Calculated properties

Q: What does CCSD(T)//ωB97X-D3(BJ) give for gaseous MoF5(SH) (name: pentafluoro(sulfanyl)molybdenum) (remark: not checked against measurements)?
A: The vertical ionization energy is 11.21 eV, the adiabatic ionization potential with rearrangement of the cation is 10.13 eV and the EA_ad is 4.13 eV.

Q: What does DD-r2SCAN give for the C(Al)–La(Al) complex in sapphire (Al2O3) (ground-state configuration in each charge state) (remark: the supercell may bias an open shell's anisotropy; not checked against measurements)?
A: The lowest eigenvalue of the elastic dipole tensor in charge state 0 (positive for lattice expansion) is 19.3 eV, the P_2 (q = 0), elastic dipole tensor eigenvalue with P_1 ≤ P_2 ≤ P_3 (positive for expansion) is 33.2 eV and the highest principal component of the elastic dipole tensor, P_max (charge state 0, positive for expansion of the host) is 51.0 eV.

Task: estimate the PBEsol on HSE06 geometries result for the Cd(Ga)–Mn(Ga) complex in α-GaN (charge -1, spin 2, about Cs symmetry, nucleus: Cd with 4 N at 2.17 to 2.22 Å, part of the defect, 3.1 Å from the atom with the most spin).
Answer: atomic spin population (Voronoi partitioning) 0.004 electrons

Task: estimate the r2SCAN+rVV10 result for the reaction Si-N-H* + Ti(NMe2)4 → Si-N-Ti(NMe2)3* + HNMe2 (next cycle's ligand exchange; following N-H* + SiCl4 → N-SiCl3* + HCl and then N-SiCl3* + NH3 → N-SiCl2(NH2)* + HCl and then N-SiCl2(NH2)* + NH3 → N-SiCl(NH2)2* + HCl and then N-SiCl(NH2)2* + NH3 → N-Si(NH2)3* + HCl; the grafted Si is bonded to one NH of the surface) on β-Si3N4(0001) terminated with 6.0 NH2 and 6.0 NH groups per nm² (1.50 nm² supercell).
Answer: ZPE contribution to E_a (from the adsorbed state) -0.09 eV, zero-point correction to E_TS − E(separated reactants) -0.10 eV, vibrational zero-point contribution to the adsorption energy ΔE_ads in the pre-reaction complex 0.00 eV and ZPE(separated products) − ZPE(separated reactants) 0.00 eV